Compound & Space group & Case & Theory & Remark & Isotropic hf interaction constant a of ⁶⁹Ga [MHz] & ⁶⁹Ga anisotropic hyperfine parameter b (A∥ = a + 2b) [MHz] \\
\hline
GaN & - & point defect $\mathrm{Re_{Ga}}$, charge +1, spin 1/2, about Cs symmetry, nucleus: Ga with 4 N at 1.93 to 1.97 Å, 3.15 Å from the atom with the most spin & r2SCAN on HSE06 geometries & the isotropic part lacks core polarization; in a test radical the isotropic part was over 25% off the all-electron value & -9.61 & 0.33 \\
beta-Ga$_{2}$O$_{3}$ & C2/m & $\mathrm{Ca_{Ga}}$-$\mathrm{Ge_{Ga}}$ associate, charge +1, spin 1/2, on the Ga site with 4 O at a mean 1.84 Å and the Ga site with 6 O at a mean 2.00 Å, about C1 symmetry, nucleus: Ga with 4 O at 1.81 to 1.91 Å, 1.91 Å from the atom with the most spin & DD-PBE0 on HSE06 geometries & the isotropic part lacks core polarization & -73.2 & 1.91 \\
AsGa & - & $\mathrm{O_{As}}$-$\mathrm{Si_{As}}$ associate, charge -1, spin 1/2, about C1 symmetry, nucleus: Ga with 4 As at 2.45 to 2.46 Å, 4.05 Å from the atom with the most spin, the lower in isotropic coupling's size of 2 such & r2SCAN on HSE06 geometries & this charge is never the stable one; the isotropic part lacks core polarization; in a test radical the isotropic part was over 25% off the all-electron value & 115 & 6.06 \\